| crystal | space group | functional | plasma frequency [eV] | rms Fermi velocity [×10⁵ m/s] | resistivity times mean free path [×10⁻¹⁶ Ω m²] | lowest plasma frequency [eV] | highest plasma frequency [eV] | resistivity times mean free path along best axis [×10⁻¹⁶ Ω m²] |
|---|---|---|---|---|---|---|---|---|
| intermetallic Ba5In2Sn5 | C2/m | DFT-r2SCAN | 1.43 | 4.02 | 105 | 1.09 | 1.74 | 79.2 |